Computed values

With HSE06, we obtain for substitutional Si on the Al site next to an Al vacancy in alpha-Al2O3 (space group #167) (charge 0, spin 1, about C1 symmetry, nucleus: Al with 6 O at 1.80 to 2.07 Å, 1.94 Å from the atom with the most spin, mean of 2 alike) (remark: the isotropic part lacks core polarization) a ²⁷Al principal hyperfine constant Aii (smallest in magnitude) of -6.58 MHz, an intermediate-magnitude principal value of the ²⁷Al hyperfine tensor of -8.50 MHz and a largest-magnitude principal component of A(²⁷Al) of -8.72 MHz.